DFT results

With DFT (PBE), we obtain for Ti₃PbSr₂O₉ (P4/mmm, #123) (-1% biaxial strain in the (001) plane) a volume of 12.2 Å³/atom.
Calculations on GaTlSSe (P3m1, #156) with PBE+D3(BJ) yield a volume of 26.0 Å³/atom.
With PBE+D3(BJ), we obtain for ordered Mg₀.₅Zn₀.₅O (R3̄m, #166) a volume of 9.7 Å³/atom.
With DFT (PBE), we obtain for Cd5Se2Te3 (R-3m) a volume of 26.9 Å³/atom.